{"compound": "Co(NH₃)(H₂O)₅³⁺ (aq)", "system": "octahedral, singlet", "method": "B3LYP-D4/C-PCM with no outer waters", "cobalt–nitrogen bond distance for the ammine ligand [Å]": 1.915, "shortest Co–O(aqua) bond length [Å]": 1.917, "maximum Co–O(water) bond length [Å]": 1.955}